Computed values

crystal	symmetry	system	theory	remark	result	lab value
ZrVGe	I4/mmm	-	r2SCAN+rVV10	-	maximum atomic magnetic moment μ_max 1.20 Bohr magnetons; magnetization 0.00 T; abs((N_↑ − N_↓)/(N_↑ + N_↓)) at EF 0.0 %; energy advantage of parallel spin alignment over the best alternative arrangement -41 meV per magnetic atom	-
RaUO4	P-1	-	hybrid DFT (HSE06)	-	calculated energy band gap 3.93 eV	-
CuSiBS4	I-4	-	hybrid DFT (HSE06)	-	calculated energy band gap 2.30 eV	-
AlWReO8	P2/m	-	DFT (r2SCAN)	-	mean atomic volume 14.8 Å^3/atom	-
WS2 doped to 10^20.27 cm⁻³ with niobium and grown at 1100 °C with the anion chemical potential a fraction 0.8 of the way from the anion-poor to the anion-rich limit	-	-	HSE06 defect energies with mass action	in holes, at the solubility limit	doping limit in cm⁻³ (log10) 20.66	-
alpha-Ti3AlC2	-	-	DFT (r2SCAN)	-	volumetric mass density 4.25 g/cm3; energy above the convex hull of competing phases -9 meV/atom; cohesive energy of the solid 6.36 eV per atom; DOS at EF 0.28 per eV per atom	density = 4.2 g/cm³ (312 MAX phase)
Ca19CrS20	Aem2	-	DFT (r2SCAN)	the magnetic order is undecided	maximum atomic magnetic moment μ_max 3.58 Bohr magnetons; magnetization 0.05 T	-
GaP grown in a hydrogen ambient (10^−1 bar, 1000 °C, anion share 0.5) with Be at a doping level of 10^19.3 cm⁻³ and given a post-growth anneal at 475 °C	-	-	our DFT code (r2SCAN)	-	log₁₀(p/cm⁻³) 19.30; chemical-potential supersaturation -0.520 eV	-
hexagonal KLiSO4	-	-	hybrid DFT (HSE06)	-	calculated energy band gap 7.28 eV	-
NdTmSiO5	C2/c	-	DFT (r2SCAN)	4f levels left out	calculated energy band gap 5.32 eV	-
BaScPb	I4/mmm	face: (0 0 1)	r2SCAN+rVV10	-	mean surface energy of the equilibrium morphology 0.60 J/m2; Wulff area fraction of the main facet family 50 %; equilibrium morphology flatness 2.39; degree of elongation of the equilibrium particle shape 1; sphericity of the Wulff shape 0.80; energy of formation of a 5 nm nanocrystal -0.417 eV per atom	-
Ca in AlN	-	-	VASP (PBE+U)	-	Et − Ev 1.197 eV; activation energy for hole capture 0.219 eV; log10 of the capture coefficient for holes -7.63 cm³/s; T_peak (DLTS) 575 K	-
CaHF	P42/mmc	-	DFT (r2SCAN)	-	enthalpy of formation -2.44 eV per atom	-
Ba2Ru2HgAs2	P4/mmm	(001) facet	r2SCAN+rVV10	-	specific surface energy 0.66 J/m2	-
Sc3Cu4Ge4	Immm	(121) facet	DFT (r2SCAN)	-	r2SCAN E_ads(H2, molecular) -0.24 eV	-
MnRhAs	P-62m	-	DFT (r2SCAN)	-	volumetric mass density 8.58 g/cm3; energy above the convex hull of competing phases -19 meV/atom; cohesive energy of the solid 4.36 eV per atom; DOS at EF 0.54 per eV per atom	-